## Ba2Cd(HPO4)2(H2PO4)2 (P21/c), (100) surface, ending in HO (out of HO2) over H, half a plane of O, half a plane of O, P, O (out of HO2) and H, from the bulk band edges
r²SCAN results
electron affinity: 2.39 eV

## Zn2HfO4(100) surface (C2/m), outermost layer Zn, subsurface O, from the bulk band edges
r²SCAN results
electron affinity: 3.02 eV

## YP3O9(10-1) surface (P2_1/m), outermost layer 2 O, subsurface 2 O, from the bulk band edges
HSE06 results
electron affinity: 1.84 eV

## Sr2CoNbO6(111) surface (Fm-3m), outermost layer half a layer of Co, subsurface SrO3, from the bulk band edges
r²SCAN+U results
electron affinity: 2.72 eV

## LiPrO2(102) surface (P2_1/c), outermost layer PrO, subsurface O, from the bulk band edges
HSE06 results
remark: 4f levels left out
electron affinity: 0.08 eV

## CsUVO6(100) surface (P2_1/c), outermost layer Cs, subsurface O, from the bulk band edges
r²SCAN results
electron affinity: 2.34 eV

## ilmenite CdSnO3 (R-3), (01-12) surface, ending in O over O and Cd, from the bulk band edges
HSE06 results
electron affinity: 4.71 eV

## BaMgH4(100) surface (Cmcm), outermost layer BaMgH4, subsurface BaMgH4, from the bulk band edges
r²SCAN results
electron affinity: 0.74 eV

## C12H12BIN8Pb(010) surface (P-1), outermost layer I, subsurface N, from the bulk band edges
r²SCAN+rVV10 results
electron affinity: 2.21 eV

## Ag2ZnSiS4(011) surface (Pc), outermost layer half a layer of Ag, subsurface S, from the bulk band edges
r²SCAN results
electron affinity: 3.89 eV

## Bi2Cu2O2TeSe(101) surface (P4mm), outermost layer Te, subsurface O, from the bulk band edges
r²SCAN results
electron affinity: 4.65 eV

## (H3O)2ZrF6(11-2) surface (C2/c), outermost layer F, subsurface H, from the bulk band edges
r²SCAN+rVV10 results
electron affinity: 2.59 eV